First-principles data

Compound	Space group	Case	Theory	Remark	E$_{bind}$ (N$_{O}^{1-}$ + Cu$_{i}^{1-}$ -> (N$_{O}$-Cu$_{i}$)$^{2-}$, > 0 is attractive) [eV]
monoclinic HfO$_{2}$	P2$_{1}$/c	N$_{O}$–Cu$_{i}$ pair	PBE0	the host may rearrange around N_O–Cu_i(-2)	0.11